Calculated properties

[DFT-PBEsol] InGa (#221), (110) face, d_slab = 12.5 Å: surface energy per unit area = 0.50 J m-2